Computed values

r2SCAN+rVV10 gives orthorhombic Cs2Mn3Se4 [Ibam, #72] a ΔH_f of -1.2 eV atom⁻¹.
r2SCAN predicts that tetragonal ThIn [I4_1/amd, #141] (spin-paired calculation) has a ΔH_f of -0.4 eV atom⁻¹.
r2SCAN gives tetragonal LuCo2GeSi [P4/nmm, #129] a B_0 of 156 GPa.
r2SCAN+rVV10 predicts that orthorhombic GeH4 (germane) [Imm2, #44] has a ΔH_f of 0.2 eV atom⁻¹.
Experimentally, WBe2 (P63/mmc) has a density of 10.744 g/cm³ (X-ray density). PBE gives hexagonal WBe2 [P6/mmm, #191] a density of 10.89 g/cm³, a ΔE vs. competing phases of 182 meV per atom, an atomisation energy per atom of 5.40 eV atom⁻¹ and a density of states at the Fermi energy of 0.22 per eV per atom.
r2SCAN gives rhombohedral K4Au3I [R-3m, #166] a ΔH_f of -0.6 eV atom⁻¹.
r2SCAN+U predicts that triclinic LaFe2Si2O8 [P1, #1] has a total magnetic moment per atom of 0.0 Bohr magnetons per atom.
PBEsol predicts that orthorhombic PuCoC2 [Amm2, #38] has a f-electron excitation energy to the unoccupied bands in the Hubbard-I approximation of 1.2 eV.
HSE06 under pressure (with r2SCAN's cells and pressures) gives tetragonal LiCuO [I4/mmm, #139] a volume deformation potential a_V of the HSE06 gap of 2.37 eV and a derivative of the minimum direct HSE06 bandgap with respect to ln V of 1.51 eV.
r2SCAN predicts that orthorhombic AlPS4 (aluminum thiophosphate) [P222, #16] has a ΔH_f of -0.7 eV atom⁻¹.
HSE06 predicts that orthorhombic PdPt3Se4 [Cmmm, #65] has a calculated E_g (direct) of 1.02 eV.
HSE06 gives triclinic AuVCl6 [P-1, #2] a calculated bandgap energy of 0.9 eV.
HSE06 gives elpasolite K2NaScF6 a calculated E_g (direct) of 9.29 eV.
In experiments on KAlO2 (Pbca), the formation enthalpy is -1141 kJ/mol (298 K). PBE predicts that KAlO2 [Pna21] has a ΔH_f of -2.5 eV atom⁻¹.
r2SCAN predicts that Hf2W3Re [P63/mmc] has a volume of 18 A^3/atom.
r2SCAN+D4 gives cubic Th2RhBi2 [Pn-3m, #224] a volume of 30 A^3/atom.